Computed values

Q: What does r²SCAN give for TaZn2Y2N5 (No. 12)?
A: The calculated density is 7.21 g/cc, the energy above the convex hull of competing phases is 113 meV atom⁻¹ and the atomization energy per atom is 5.39 eV per atom.

Task: estimate the r2SCAN+rVV10 result for CoPt2IrTe6 (P-1).
Answer: calculated density 10.31 g/cc, energy above the convex hull of competing phases 138 meV atom⁻¹, atomization energy per atom 4.23 eV per atom and density of states at the Fermi level 0.37 per eV per atom

Task: estimate the r²SCAN result for Ir2TiO6 (No. 14).
Answer: calculated density 9.21 g/cc, energy above the convex hull of competing phases 40 meV atom⁻¹, atomization energy per atom 5.70 eV per atom and density of states at the Fermi level 0.32 per eV per atom

Task: estimate the r²SCAN result for CuPdMg (No. 40).
Answer: calculated density 7.52 g/cc, energy above the convex hull of competing phases 19 meV atom⁻¹, atomization energy per atom 3.69 eV per atom and density of states at the Fermi level 0.28 per eV per atom

Task: estimate the r²SCAN result for Mg7B (No. 166).
Answer: calculated density 1.88 g/cc, energy above the convex hull of competing phases 8 meV atom⁻¹, atomization energy per atom 2.30 eV per atom and density of states at the Fermi level 0.34 per eV per atom

Task: estimate the r2SCAN+rVV10 result for WPtSe4 (No. 164).
Answer: calculated density 7.93 g/cc, energy above the convex hull of competing phases 235 meV atom⁻¹, atomization energy per atom 4.51 eV per atom and density of states at the Fermi level 0.19 per eV per atom

Task: estimate the r2SCAN+U result for AlSc4LiO8 (No. 216) (no spin).
Answer: calculated density 3.53 g/cc

Task: estimate the r²SCAN result for MoTi (No. 221).
Answer: calculated density 7.62 g/cc, energy above the convex hull of competing phases 115 meV atom⁻¹, atomization energy per atom 5.16 eV per atom and density of states at the Fermi level 1.81 per eV per atom

Q: What does r²SCAN give for LuPd2 (P6422)?
A: The calculated density is 12.03 g/cc, the atomization energy per atom is 5.07 eV per atom and the density of states at the Fermi level is 0.332 per eV per atom.

Task: estimate the r2SCAN+U result for Cu4Cd4MnFe3Sn4O20 (Pmm2).
Answer: calculated density 6.21 g/cc and energy above the convex hull of competing phases 32 meV atom⁻¹

Q: What does r2SCAN+rVV10 give for AsF6B (No. 4)?
A: The calculated density is 2.88 g/cc, the energy above the convex hull of competing phases is 14 meV atom⁻¹ and the atomization energy per atom is 4.48 eV per atom.

Task: estimate the r2SCAN+rVV10 result for AgMg3Sb3 (No. 156).
Answer: calculated density 5.17 g/cc, energy above the convex hull of competing phases 32 meV atom⁻¹ and density of states at the Fermi level 0.10 per eV per atom

Q: What does r²SCAN give for PtMn2SrTe6 (No. 6)?
A: The calculated density is 6.09 g/cc, the energy above the convex hull of competing phases is 59 meV atom⁻¹, the atomization energy per atom is 3.48 eV per atom and the density of states at the Fermi level is 0.13 per eV per atom.

Q: What does r²SCAN give for PaTh3La3O13 (No. 160)?
A: The calculated density is 8.58 g/cc, the energy above the convex hull of competing phases is 19 meV atom⁻¹ and the atomization energy per atom is 7.63 eV per atom.

Q: What does r²SCAN give for Ru3Fe2Mo (No. 166)?
A: The calculated density is 10.47 g/cc, the energy above the convex hull of competing phases is 100 meV atom⁻¹, the atomization energy per atom is 5.58 eV per atom and the density of states at the Fermi level is 0.64 per eV per atom.

Task: estimate the r2SCAN+rVV10 result for MgRu2Se5 (Pmn21).
Answer: calculated density 6.91 g/cc, energy above the convex hull of competing phases 59 meV atom⁻¹ and atomization energy per atom 4.31 eV per atom

Q: What does r²SCAN give for SnTiBaO5 (No. 55) (no spin)?
A: The calculated density is 5.61 g/cc and the atomization energy per atom is 5.76 eV per atom.

Q: What does r2SCAN+rVV10 give for Pd2NpSb (No. 225)?
A: The calculated density is 11.91 g/cc, the energy above the convex hull of competing phases is 97 meV atom⁻¹, the atomization energy per atom is 4.83 eV per atom and the density of states at the Fermi level is 0.40 per eV per atom.

Task: estimate the PBEsol result for C14 Mn2Nb.
Answer: calculated density 8.83 g/cc, energy above the convex hull of competing phases -71 meV atom⁻¹ and density of states at the Fermi level 1.55 per eV per atom

Q: What does r²SCAN give for Pd2Rh (No. 164)?
A: The calculated density is 12.03 g/cc, the energy above the convex hull of competing phases is 11 meV atom⁻¹, the atomization energy per atom is 4.54 eV per atom and the density of states at the Fermi level is 1.37 per eV per atom.

Task: estimate the r²SCAN result for NbHf2Co2N5 (No. 166).
Answer: calculated density 9.31 g/cc, energy above the convex hull of competing phases 173 meV atom⁻¹, atomization energy per atom 6.24 eV per atom and density of states at the Fermi level 0.26 per eV per atom

Q: What does r²SCAN give for Mn2Na2GeO5 (No. 62)?
A: The calculated density is 3.93 g/cc, the energy above the convex hull of competing phases is 91 meV atom⁻¹ and the atomization energy per atom is 4.53 eV per atom.

Q: What does r²SCAN give for Be3ZnSe4 (No. 215)?
A: The calculated density is 4.57 g/cc, the energy above the convex hull of competing phases is 25 meV atom⁻¹ and the atomization energy per atom is 3.76 eV per atom.

Task: estimate the r2SCAN+rVV10 result for AuAs2P (I-42d).
Answer: calculated density 7.04 g/cc, energy above the convex hull of competing phases 212 meV atom⁻¹, atomization energy per atom 3.22 eV per atom and density of states at the Fermi level 0.05 per eV per atom